Calculated properties

hydroxylated (0001) surface of α-Al₂O₃ with a bridging OH density of 15.3 nm⁻², reaction O-AlMe(OiPr)* + H2O2 → O-Al(OMe)(OiPr)* + H2O (oxidant's insertion; following O-H* + AlMe2(OiPr) → O-AlMe(OiPr)* + CH4; the grafted Al is bonded to one O and one OH of the surface), 1.37 nm² simulation cell; HSE06-D3(BJ)//r²SCAN+rVV10 (remark: not checked against measurements); barrier height referenced to the adsorbed state 1.02 eV; transition-state energy relative to the separated reactants 0.08 eV; reverse barrier from the adsorbed products 4.71 eV; overall kinetic barrier for reaction and desorption (largest cumulative climb between any state and a later one) 1.02 eV
alpha-quartz SiO2 (space group P3221), Zr on Si's site next to Zr on Si's site, charge +1, spin 1/2, about C1 symmetry, nucleus: Si with 4 O at 1.61 Å, 4.24 Å from the atom with the most spin; HSE (remark: the isotropic part lacks core polarization); isotropic ²⁹Si hyperfine parameter A_iso -0.72 MHz; A_dip(²⁹Si) (A∥ = A_iso + 2A_dip) -0.23 MHz
regular bond between Ga and O near the interface of amorphous SiO₂ on β-phase Ga₂O₃(-201), 0.0 Å into the β-Ga2O3 from interface 1, total charge 0, reaction: Ga-O + H2O → Ga-OH + H-O; HISS (remark: one path at one site in one model; the bonds that change differ from those named; not checked against measurements); barrier for the forward reaction 0.21 eV; reverse activation energy 0.82 eV; reaction energy -0.61 eV
the reaction CH3CCH* → CH2CCH* + H* on Hf/N-terminated HfN(100); harmonic transition-state theory on optB88-vdW//rev-vdW-DF2 (remark: the same calculation in rev-vdW-DF2 missed its lab check on barriers); log10 of the rate constant of the forward reaction in s⁻¹ at 200 °C 1.7; log10 of the rate constant of the forward reaction in s⁻¹ at 300 °C 3.6; log10 of the rate constant of the forward reaction in s⁻¹ at 400 °C 4.9; log10 of the reverse rate constant in s⁻¹ at 300 °C, per site at unit coverages -0.5; log10 of the reaction probability per incident gas molecule at 300 °C 0.0
monoclinic HfO₂(010) slab contacted on both sides by TiN(001), N atom (bonded to 1 N at 1.40 Å and 4 Ti at 1.99 to 2.15 Å; 2.4 Å from the defect's centre; 0.4 Å into the electrode from the electrode's outer plane) at interstitial F (2.3 Å into the electrode from the electrode's outer plane) in a stack; PBEsol ΔSCF on r²SCAN geometries (remark: atoms' shifts narrowly missed their lab check; one small model of the interface; the stack has a lower, rebuilt form; includes a wider rearrangement of the stack; atoms move off their sites); N 1s BE shift vs. the same atom without the defect 1.00 eV; contribution of initial-state effects to the nitrogen 1s XPS shift compared with the same atom without the defect 0.69 eV; N 1s chemical shift due to final-state effects, relative to the same atom in the defect-free system 0.31 eV
F-43m phase of InP with Y-for-In substitution at 6.25% of the In positions (doping level 1.2×10²¹ cm⁻³), non-SOC calculation, ordered array of charge-neutral dopants, undoped r2SCAN+rVV10 cell parameters; HSE06 on r²SCAN geometries (remark: not checked against measurements); change in VBM energy due to doping, with the host atom cores as reference -0.127 eV; spectral weight retained by the valence band edge 94 %; yttrium character of the valence band edge 3.7 %; ΔE_CBM (doped minus undoped, host cores aligned) 0.138 eV; spectral weight retained by the conduction band edge 92 %; proportion of the CBM wavefunction residing on Y 0.7 %
zirconium disilicide (ZrSi₂) (space group Cmcm), Ti_Si defect, lowest-energy inequivalent site; PBEsol on r²SCAN geometries (remark: not checked against measurements); dissolution energy of Ti with elemental bulk Ti and Si as reference states 0.78 eV
amorphous In-Zn mixed oxide with a molar In-to-Zn ratio of 1:3, Zn atom (bonded to 4 O; 3.82 Å from the defect) at interstitial H (charge -1; as a hydroxyl; nearest metals Zn at 2.3 Å, Zn at 2.5 Å, Zn at 2.7 Å, In at 2.7 Å and In at 2.7 Å); r²SCAN (remark: not checked against measurements; a learned potential made the glass; it may ionize in a larger cell; metals trap two of the electrons, and in HSE06 such forms are almost never as stable as charge +1; without the cell's charged background, about 0.2 eV higher per unit of positive charge; with the core hole its sign may differ); initial-state ΔBE(Zn 1s) vs. the Zn mean in the defect-free film -0.01 eV; initial-state zinc 1s core-electron binding energy minus that of the same atom without the defect -0.14 eV
magnesium cadmium telluride (Mg₃CdTe₄) (space group P-43m), Si_Mg defect, ordered phase of the alloy; HSE (remark: a charge may not be stable); ZPL energy for electron capture by the +2 charge state 1.46 eV; Franck–Condon shift for electron capture at charge +2 0.46 eV; mean phonon energy Eph for capture of an electron by the +2 charge state 20 meV; lower limit of the Huang-Rhys parameter for electron capture at q = +2 23.1; classical barrier for nonradiative electron capture in the +2 charge state 0.54 eV; photoluminescence peak energy for radiative recombination of a conduction-band electron with the defect in charge state +2 1.00 eV
amorphous Zn2SiO4, reaction Zn-O + H2 → Zn-H + H-O of one molecule with one Zn-O bond, at one 1.94 Å bond picked as typical, with the attacked Zn bonded to 4 O, and the leaving O to 1 Si and 2 Zn at angles of 101° and 134° to the bond; rev-vdW-DF2 on r²SCAN+rVV10 geometries (remark: the same calculation in r2SCAN+rVV10 missed its lab check on reaction energies; a learned potential made the glass; other bonds change too; the search is unsure in glasses with a metal; reducing the cations instead may be far more favourable); energy of reaction from the separated gas molecule and glass, negative when energetically favored 1.52 eV
atomic Cl adsorbed on Si-terminated TaSi2(10-12) precovered with 3.9 N(CH3)2 per nm², 1.53 nm² cell; rev-vdW-DF2; shortest Cl–Si bond length between adsorbate and surface 2.29 angstrom; shortest Cl–Ta bond length between adsorbate and surface 2.68 angstrom
amorphous In-Zn mixed oxide with a molar In-to-Zn ratio of 1:2, Zn atom (neighbours O at 1.96, 2.02, 2.02 and 2.07 Å; nearest metal Zn at 3.17 Å; 2.24 Å from the defect) at interstitial H (charge +1; as a hydroxyl; nearest metals Zn at 2.2 Å, Zn at 2.5 Å, In at 2.6 Å, In at 2.6 Å and In at 2.8 Å); LAK on r²SCAN geometries (remark: such values missed their lab check; a learned potential made the glass); ⁶⁷Zn quadrupolar coupling constant C_Q -14.1 MHz; ηQ 0.88
parallel-plate capacitor of wurtzite-type Al₀.₆₇Sc₀.₃₃N(0001) with both W(110) plates grounded, 8 cation planes thick, ordered alloy with zigzag chains of the rarer cation, bcc W strained to fit the film, abrupt single-domain model, with 1/3 N added for each outermost cation at its top interface, polarized toward the top interface, at the interface that the polarization points away from; r²SCAN+rVV10 (remark: not checked against measurements); areal density of contacts between scandium in the film and tungsten in the electrode 15.7 per nm²; shortest Sc(film)–W(electrode) distance 2.70 angstrom; average Sc–W contact length (Sc in the film, W in the electrode) 3.31 angstrom
gaseous CoCp(thf)⁺, cation of: (cyclopentadienyl)(tetrahydrofuran)cobalt; ωB97M-V//ωB97X-D3(BJ); ground-state multiplicity 4
clean Ag(111) single-crystal surface, ordered monolayer of the alcohol C12H26O (R-OH → RO* + ½ H2, R = dodecyl), coverage 4.63 molecules nm⁻², 1 per surface cell; r²SCAN+rVV10 on rev-vdW-DF2 geometries (remark: this kind of calculation missed its lab check; such changes were mostly too negative); work function change upon coating -0.79 eV
monoclinic hafnium oxide, Sn_Hf-Si_Hf pair, charge +1, spin 1/2, about C1 symmetry, nucleus: Hf with 7 O at 2.04 to 2.21 Å, 2.18 Å from the atom with the most spin; DD-PBE0 on HSE06 geometries (remark: the isotropic part lacks core polarization); A_iso(¹⁷⁷Hf) -18.4 MHz; axial part (A∥ − A_iso)/2 of the ¹⁷⁷Hf hyperfine tensor -0.95 MHz
monoclinic gallium oxide, v_O-Hf_Ga pair, Ga site of CN 6 (mean Ga–O 2.00 Å) plus O site of CN 4 (mean O–Ga 2.01 Å), net spin 1 μB at charge +2, 0 μB at charge +1, metastable at charges +2 and +1; HSE06 + one-dimensional multiphonon theory (remark: one charge is never the lowest (negative U); the pair isn't bound at some charges; near or past the s-wave limit, so it only shows fast capture; such values missed their lab check badly, and real capture can be far faster); electron-capture cross section of the +2 charge state at 300 K, direct multiphonon process 1.3e-13 cm²; electron-capture cross section of the +2 charge state at 150 K, direct multiphonon process 1e-13 cm²; electron-capture cross section of the +2 charge state at 450 K, direct multiphonon process 1.8e-13 cm²; nonradiative electron capture coefficient at 300 K, direct multiphonon emission, for a center initially in charge state +2 3e-06 cm³/s; Ea of the electron capture cross section around 300 K, defect initially in charge state +2 0.02 eV
hafnon (hafnium silicate), v_Hf-P_Si pair, charge 0, spin 1/2, about C1 symmetry, nucleus: Hf with 8 O at 2.10 to 2.27 Å, 4.55 Å from the atom with the most spin; HSE (remark: this charge is never the stable one); Voronoi spin population of the atom -0.001 electrons; integrated d spin density inside the atomic PAW sphere -0.001 electrons
amorphous indium gallium zinc oxide with an atomic ratio of In:Ga:Zn = 2:3:1, Ga atom (bonded to 4 O; 3.82 Å from the defect) at an O vacancy holding one H (charge +1; as H on metal; the missing O was bonded to 1 In and 2 Ga; nearest metals Ga at 1.8 Å, In at 1.9 Å, Ga at 2.8 Å, Ga at 3.3 Å and Ga at 3.4 Å); HSE06 on r²SCAN geometries (remark: such values missed their lab check; a learned potential made the glass); ⁷¹Ga QCC (C_Q) 28.0 MHz
amorphous In-Ga-Zn oxide (In:Ga:Zn = 2:1:3), O atom (bonded to 2 In and 2 Zn; 3.69 Å from the defect) at interstitial H (charge +1; as a hydroxyl; nearest metals Zn at 2.4 Å, Ga at 2.4 Å, In at 2.4 Å, Zn at 2.6 Å and In at 2.7 Å); r²SCAN (remark: such values missed their lab check; a learned potential made the glass; includes a lasting rearrangement of the glass); ¹⁷O quadrupolar coupling constant C_Q -2.68 MHz; ηQ 0.76
the reaction Al(CH2CHCH2)I2* → AlI2* + CH2CHCH2* on Al-terminated NiAl(100); harmonic transition-state theory on rev-vdW-DF2 (remark: this method missed its lab check on barriers; an adsorbate has partly split); log10 of the reverse rate constant in s⁻¹ at 300 °C, per site at unit coverages 5.6
amorphous indium gallium zinc oxide with an atomic ratio of In:Ga:Zn = 2:1:2, Ga atom (bonded to 4 O; 3.44 Å from the defect) at an O vacancy holding one H (charge +1; as H on metal; the missing O was bonded to 2 In and 1 Zn; nearest metals In at 2.1 Å, Zn at 2.5 Å, Zn at 2.6 Å, In at 2.7 Å and Zn at 3.2 Å); r²SCAN (remark: such values missed their lab check; a learned potential made the glass); ⁷¹Ga QCC (C_Q) 14.5 MHz; ηQ 0.16
amorphous In-Ga-Zn oxide (In:Ga:Zn = 1:3:6), O atom (bonded to 1 In and 3 Zn; 3.41 Å from the defect) at interstitial H (charge +1; as a hydroxyl; nearest metals Zn at 2.4 Å, Zn at 2.4 Å, Zn at 2.5 Å, In at 2.8 Å and Ga at 2.8 Å); HSE06 on r²SCAN geometries (remark: such values missed their lab check; a learned potential made the glass; includes a lasting rearrangement of the glass); ¹⁷O quadrupolar coupling constant C_Q -3.64 MHz
bixbyite indium oxide, N_O-Mo_In pair, charge +1, spin 1/2, on the In site with 6 O at a mean 2.19 Å, about C1 symmetry, nucleus: N with 1 Mo at 1.76 Å and 3 In at 2.25 to 2.46 Å, part of the defect, 1.76 Å from the atom with the most spin; PBEsol on HSE06 geometries (remark: not a gapped ground state in this method); isotropic hyperfine parameter A_iso of ¹⁴N -1.21 MHz; axial part b of the ¹⁴N hyperfine interaction (A∥ = a_iso + 2b) 1.20 MHz; ¹⁴N nuclear quadrupole coupling constant -1.66 MHz; Voronoi spin population of the atom -0.027 electrons
the reaction HCOOH* → COOH* + H* on Mo(110) precovered with 2.3 (EtCp) per nm², 1.75 nm² cell; rev-vdW-DF2 (remark: not checked against measurements); energy of reaction with all species adsorbed separately -0.35 eV
precursor complex for gas-phase protolysis, Nb(N(CH₃)₂)5 + H₂O₂ → Nb(N(CH₃)₂)4(OOH) + HN(CH₃)₂, S = 0; ωB97X-D3(BJ); ΔS with respect to the free reactants at 298 K and 1 bar -180.4 J/(mol K); sum of Hirshfeld atomic charges Σq over the fragment from reactant 1 -0.04 e
silicon carbodiimide nitride (Si₂CN₄) (space group Aea2), Mnᵢ defect, using elemental reference phases for the atomic chemical potentials; rev-vdW-DF2 with HSE06 band edges (remark: a lower state may be missing; not checked against measurements); formation energy (EF = Eg/2) 2.21 eV; equilibrium charge state for a mid-gap Fermi level 0.00 e
RhSi growth on the Si-terminated (011) surface of MnP-type RhSi (lattice parameters b < a < c) by thermal ALD with (C5H5)Rh(C2H4)2 first and SiH₃Cl second, doses: 10 Pa for 2 s then 100 Pa for 10 s, with 5 s purges; a mean-field microkinetic model on rev-vdW-DF2 (worse than guessing on published processes) (remark: this model missed its lab check; the model has no sink for the precursor's carbon, so any that stays limits growth; some by-products' volatility is assumed; no growth of RhSi; that may be false, as this functional puts deposition too far uphill); net Rh loading per cycle at T = 100 °C 0.00 atoms/nm²; net Si loading per cycle at T = 100 °C 0.00 atoms/nm²
vanadium nitride (VN) (space group P-6m2), vacancy-assisted bismuth migration, on the V sublattice, in a pair with one V vacancy; PBEsol on r²SCAN geometries (remark: the same calculation in r2SCAN missed its lab check; a structure wasn't relaxed in its final electronic state); activation energy of diffusion at a fixed vacancy concentration 2.07 eV
titanium disilicide (TiSi₂) (space group Fddd), diffusion of interstitial phosphorus, in its equilibrium configuration P kicks out a host Si and occupies its site, along the fastest diffusion direction [100], axes chosen with a shortest and c longest; r²SCAN + harmonic transition-state theory (remark: not checked against measurements; the lowest interstitial has a host atom off its site, which may take a high barrier to reach; in the undisturbed crystal it would dissolve less, bind to vacancies more strongly and perhaps move faster; one saddle of the network is mostly a move of host atoms, with an assumed prefactor; an unconverged hop may be higher; most of the impurity would be trapped at vacancies, so a measured diffusivity would be lower); base-10 logarithm of the diffusivity D (m²/s) at 100 °C -13.8; base-10 logarithm of the diffusivity D (m²/s) at 400 °C -11.3; base-10 logarithm of the diffusivity D (m²/s) at 800 °C -10.3; activation energy for diffusion from the Arrhenius slope at 400 °C 0.38 eV
H₃O⁺-mediated In–P bond hydrolysis in In(OH)₂(H₂O)–PH₂ (InP cluster model) in aqueous solution, 3 additional explicit water molecules, 1 M etchant, hydrolysis; DLPNO-CCSD(T)/CBS//B3LYP-D4 plus ωB97M-V/SMD solvation (remark: this method missed its lab check; the change with temperature is unreliable; the metal has fewer neighbors than in many solids, so may react far more easily than its film; the metal may hold too few waters; ωB97M-V's barriers on metals are below measured ones); log10 of the pseudo-first-order Eyring rate constant per bond in s⁻¹ at 80 °C and 1 mol/L etchant -0.5; log10 of the pseudo-first-order Eyring rate constant per bond in s⁻¹ at 160 °C and 1 mol/L etchant 2.1
Si vacancy close to the interface between pseudomorphic Si and the underlying Si₀.₇₅Ge₀.₂₅(001), distance from interface 1 into Si₀.₇₅Ge₀.₂₅ = 2.1 Å, 4 bonds to Si; HISS (remark: one site in one model; one charge is only metastable; a nearby site is lower; a lower state of another sort isn't counted; the same calculation in HSE06 missed its lab check); (+2/+1) charge transition level above the VBM of Si₀.₇₅Ge₀.₂₅ -0.04 eV